Calculated properties

- RbMgBi in P4/nmm, -2.25% biaxial strain in the (110) plane: GGA-PBEsol (remark: without LO-TO splitting) top zone-centre optical mode 247 cm^-1
- Si2S3O in C2, +3% biaxial strain in the (010) plane: TASK calculated direct gap E_g,dir 4.547 eV
- tetragonal Na2MgSiTe4 in I-42m, No. 121: TASK effective mass of electrons 0.39 m_0
- ScIrGa2 in Cmcm, at 4.5 GPa: PET-OMat-S (machine-learned potential) lowest optical phonon frequency at Γ (imaginary shown as negative) 71.96 cm^-1
- Ag3ScCl6 in R-3: MACE-MPA-0 (machine-learned potential) VRH shear modulus G 8.31 GPa, isotropic Young's modulus in the Voigt–Reuss–Hill (VRH) scheme 23.10 GPa, elastic constant C11 52.01 GPa, elastic constant C12 33.95 GPa, elastic constant C13 25.53 GPa, elastic constant C33 43.87 GPa
- tetragonal Pt4Zn3Al in I4/mmm, No. 139: r²SCAN lowest optical phonon frequency at Γ (imaginary shown as negative) 68.80 cm^-1
- LiAgZnIn in F-43m, on the lattice of PdAgZnIn: GGA-PBEsol mean density of states in a window of roughly ±0.2 eV centred on E_F 0.244 states/eV per atom, mean Fermi speed 12.56 10⁵ m/s
- Sc3Ni2Zn in P4/mmm: BLYP mean density of states in a window of roughly ±0.2 eV centred on E_F 0.774 states/eV per atom
- CaLaCuGa in F-43m: HSEsol lowest optical phonon frequency at Γ (imaginary shown as negative) 71.38 cm^-1
- orthorhombic ordered K0.75Rb0.25Br in Cmmm, No. 65: LDA (remark: doubtful: it includes the strain energy of another functional's geometry) formation enthalpy -1.98 eV per atom
- orthorhombic Ti2Mo2CN3 in Imm2, No. 44: HSE12+SOC calculated band gap E_g 0.00 eV
- tetragonal Na3TaSe4 in I-42m, No. 121, under 3 GPa: r2SCAN+D3(BJ)-ATM average electronic part of the relative permittivity 3.896, long-wavelength index of refraction (isotropic average) 1.974, signed birefringence (n_ε − n_ω) -0.019
- tetragonal cadmium silicon phosphide in I-42d, No. 122, ε_[100] = +1.5%, uniaxial: HSE06 (remark: without LO-TO splitting) top zone-centre optical mode 489 cm^-1
- rhombohedral SnReS4 in R3m, No. 160: optB88-vdW formation enthalpy -0.41 eV per atom
- C in Fd-3m, +1.2% uniaxial strain along [111]: AIREBO (force field) strain energy per atom 3.559 meV/atom, uniaxial stress (tension positive) 16.58 GPa
- trigonal KGeSb in P3m1, No. 156: r²SCAN ρ 4.051 g cm⁻³, ⟨d_NN⟩ 2.953 Å, lattice parameter a 4.161 Å, unit-cell parameter c 6.383 Å, K-site bond length averaged over the 6 nearest neighbours 3.497 Å
- tetragonal Cs2Rb2OIBr in I4mm, No. 107: mBEEF (remark: doubtful) direction-averaged hole mass m_h (harmonic mean) 1.682 m_0
- CuAu-ordered copper aluminium diselenide: PET-OMAD-S (machine-learned potential) elastic constant C44 36.25 GPa, Poisson's ratio from the Hill-averaged bulk and shear moduli 0.335, polycrystalline P-wave velocity 4.676 km s⁻¹, v_t (polycrystal) 2.329 km s⁻¹, Debye temperature from elastic constants 280.8 K
- wurtzite aluminum arsenide, ε_[0001] = -1.2%, uniaxial: RS-DDH calculated band gap E_g 2.31 eV [experiment: unstrained AlAs (F-43m): band gap 2.16 eV (298 K)]
- LaTi2Ir3 in P4/mmm: SevenNet-l3i5 (machine-learned potential) lowest optical phonon frequency at Γ (imaginary shown as negative) 35.97 cm^-1
- tetragonal Ni2CuAl in P4/mmm, No. 123: r²SCAN (remark: doubtful) mean Fermi speed 4.669 10⁵ m/s
- triclinic ordered Mg0.5Cd0.5GeP1.5As0.5 in P1, No. 1, ε_[010] = +3%, uniaxial: TASK calculated band gap E_g 1.92 eV
- ScAl4P3Se3 in Pmm2: r²SCAN (remark: doubtful) ε(0) 9.4
- KNaLi2Be4Sb3P in Cm: PET-OMAD-S (machine-learned potential) VRH shear modulus G 24.85 GPa, isotropic Young's modulus in the Voigt–Reuss–Hill (VRH) scheme 61.66 GPa, maximum zone-centre phonon frequency ω_max of the modelled cell 541.8 cm^-1, Poisson's ratio from the Hill-averaged bulk and shear moduli 0.241, polycrystalline P-wave velocity 4.447 km s⁻¹, v_t (polycrystal) 2.599 km s⁻¹